Relaxed structures from a DFT study of the ligand transfer F* + BBr3 → Br* + BFBr2, which hands Br to a top Al atom (originally bonded to 6 F) on α-AlF3(01-12) at its sixfold site

They can include metastable forms and reference structures, such as a clean host or a free molecule. Learned potentials proposed many of the starting structures, and made any amorphous part.

A slab (Al48BrF143), relaxed in r2SCAN+rVV10 with the first 56 atoms held:
192
Lattice="13.872 0 0 0.5614 13.8607 0 0 0 27.5" pbc="T T F"
F 6.68 0.451 6
F 13.616 0.451 6.001
F 3.353 3.916 6
F 10.285 3.914 6.001
F 6.958 7.379 6.001
F 13.898 7.383 6
F 3.633 10.847 6
F 10.57 10.849 6
F 1.965 0.369 7.363
F 8.901 0.369 7.363
F 3.991 1.794 7.396
F 10.927 1.794 7.397
F 5.574 3.834 7.363
F 12.509 3.834 7.362
F 0.663 5.26 7.395
F 7.6 5.259 7.396
F 2.246 7.3 7.363
F 9.181 7.299 7.362
F 4.272 8.725 7.396
F 11.207 8.725 7.395
F 5.854 10.765 7.363
F 12.791 10.765 7.363
F 0.944 12.19 7.396
F 7.88 12.19 7.396
Al 0.153 0.141 7.579
Al 7.089 0.141 7.579
Al 3.762 3.606 7.579
Al 10.697 3.606 7.58
Al 0.434 7.072 7.579
Al 7.37 7.071 7.579
Al 4.042 10.536 7.579
Al 10.978 10.537 7.579
Al 3.605 0.18 7.966
Al 10.541 0.18 7.967
Al 0.277 3.646 7.966
Al 7.214 3.645 7.967
Al 3.886 7.111 7.966
Al 10.822 7.111 7.965
Al 0.559 10.576 7.966
Al 7.494 10.576 7.966
F 6.93 1.913 8.076
F 13.866 1.913 8.076
F 2.002 3.298 8.083
F 8.938 3.297 8.086
F 3.603 5.378 8.076
F 10.539 5.378 8.075
F 5.611 6.763 8.085
F 12.546 6.763 8.082
F 7.211 8.843 8.075
F 14.147 8.843 8.077
F 2.283 10.227 8.084
F 9.219 10.228 8.083
F 3.883 12.308 8.076
F 10.819 12.308 8.077
F 5.891 13.693 8.084
F 12.827 13.693 8.084
F 4.139 3.339 9.424
F 11.076 3.34 9.424
F 0.811 6.805 9.425
F 7.748 6.806 9.424
F 4.42 10.27 9.424
F 11.357 10.268 9.423
F 1.094 13.734 9.423
F 8.028 13.735 9.424
F 3.295 0.602 9.616
F 10.23 0.603 9.615
F 6.903 4.068 9.616
F 13.84 4.068 9.616
F 3.574 7.533 9.616
F 10.511 7.533 9.615
F 7.184 10.997 9.616
F 14.12 10.998 9.617
F 5.459 0.597 10.881
F 12.395 0.596 10.877
F 0.671 2.015 10.883
F 7.605 2.014 10.885
F 2.131 4.062 10.882
F 9.067 4.061 10.884
F 4.276 5.48 10.883
F 11.213 5.479 10.882
F 5.738 7.527 10.878
F 12.675 7.526 10.88
F 0.949 8.945 10.886
F 7.886 8.946 10.885
F 2.411 10.992 10.882
F 9.348 10.991 10.88
F 4.558 12.41 10.883
F 11.494 12.408 10.879
Al 0.275 0.276 11.141
Al 7.21 0.275 11.144
Al 3.882 3.74 11.142
Al 10.819 3.74 11.143
Al 0.554 7.205 11.143
Al 7.49 7.206 11.142
Al 4.164 10.671 11.142
Al 11.099 10.67 11.14
Al 10.682 0.277 11.35
Al 3.746 0.278 11.353
Al 0.418 3.743 11.354
Al 7.353 3.744 11.353
Al 4.025 7.209 11.352
Al 10.962 7.208 11.352
Al 0.698 10.674 11.354
Al 7.635 10.674 11.354
F 3.495 2.041 11.615
F 10.432 2.04 11.614
F 5.599 3.419 11.61
F 12.537 3.418 11.611
F 7.103 5.507 11.614
F 14.039 5.506 11.616
F 2.272 6.885 11.612
F 9.208 6.885 11.611
F 3.776 8.972 11.615
F 10.712 8.971 11.614
F 5.881 10.35 11.613
F 12.816 10.35 11.612
F 7.384 12.437 11.615
F 14.32 12.438 11.615
F 2.553 13.814 11.611
F 9.489 13.813 11.609
F 6.903 0.736 12.882
F 13.841 0.742 12.877
F 3.578 4.203 12.879
F 10.522 4.206 12.879
F 7.181 7.671 12.878
F 14.119 7.668 12.881
F 3.859 11.134 12.88
F 10.794 11.132 12.877
F 4.137 0.004 13.07
F 0.804 3.47 13.075
F 7.737 3.47 13.07
F 4.416 6.938 13.07
F 11.355 6.937 13.07
F 1.085 10.4 13.073
F 8.024 10.405 13.074
F 11.639 13.856 13.064
F 2.122 0.627 14.414
F 9.064 0.63 14.379
F 4.266 2.139 14.409
F 11.198 2.129 14.371
F 5.728 4.089 14.429
F 12.665 4.078 14.437
F 0.931 5.604 14.417
F 7.868 5.607 14.406
F 2.398 7.555 14.412
F 9.335 7.556 14.403
F 4.544 9.071 14.416
F 11.481 9.068 14.42
F 6.011 11.022 14.425
F 12.943 11.021 14.426
F 1.217 12.536 14.407
F 8.161 12.538 14.418
Al 0.381 0.412 14.525
Al 7.317 0.413 14.533
Al 3.986 3.875 14.529
Al 10.922 3.872 14.532
Al 0.656 7.342 14.532
Al 7.593 7.343 14.528
Al 4.267 10.808 14.53
Al 11.202 10.805 14.526
Al 3.887 0.394 14.914
Al 10.816 0.4 14.907
Al 0.559 3.856 14.923
Al 7.494 3.862 14.916
Al 4.162 7.323 14.914
Al 11.096 7.32 14.914
Al 0.839 10.791 14.918
Al 7.775 10.791 14.92
F 5.687 0.091 15.099
F 12.615 0.088 15.083
F 0.255 2.052 15.139
F 7.196 2.058 15.135
F 2.359 3.552 15.097
F 9.29 3.56 15.079
F 3.86 5.523 15.127
F 10.799 5.521 15.125
F 5.964 7.025 15.101
F 12.898 7.026 15.105
F 0.537 8.989 15.138
F 7.474 8.99 15.134
F 2.638 10.488 15.099
F 9.577 10.489 15.101
F 4.143 12.455 15.13
F 11.075 12.461 15.116
F 3.591 0.817 16.492
F 0.277 4.277 16.504
F 7.209 4.285 16.496
F 3.864 7.742 16.493
F 10.793 7.739 16.492
F 0.549 11.22 16.495
F 7.484 11.21 16.499
Br 10.401 1.004 17.095
